We ran ωB97M-V//ωB97X-D3(BJ) on the gas-phase protolysis Ta((CH3)3CN)(N(CH3)2)3 + CH3CH(CH3)OH → Ta(CH3CH(CH3)O)((CH3)3CN)(N(CH3)2)2 + HN(CH3)2 (remark: this method missed its lab check on activation energies) and found that its activation enthalpy at 298 K relative to the separated reactants on the singlet surface is -31.9 kJ/mol.
We ran r2SCAN ΔSCF on HSE06 geometries on an O atom (bonded to 1 H at 1.01 Å, 1 Ga at 1.89 Å and 1 In at 2.19 Å; bonded to the added H; 4.7 Å into the amorphous InGaZnO4 from the interface) at Al on Ga's site with added H (charge +1; 6.3 Å into the amorphous InGaZnO4 from the interface) in a stack of a-SiO2/a-InGaZnO4 stack (model 2) (remark: atoms' shifts narrowly missed their lab check; one small model of the interface; includes a wider rearrangement of the stack) and found that its core-level shift (CLS) of O 1s from its mean binding energy inside the pristine (defect-free) amorphous InGaZnO4 is 1.38 eV.